Calculations on a C atom (in C8H19N2Si; bonded to N and 3 C; one of 2 alike) of reacted SiH2(NHtBu)2 (split into C8H19N2Si (on N and Si), H (on Si) and 2 × H (on N)) on beta-Si3N4 (0001) (clean surface) (0.67 nm⁻² coverage) with r2SCAN+rVV10 (remark: the surface is metastable, as it has a lower form; other products may be lower) yield a bond length C-N of 1.49 Å, a bond length C-C of 1.53 Å and a height above the adsorbate-free surface's top heavy atom of 2.4 Å.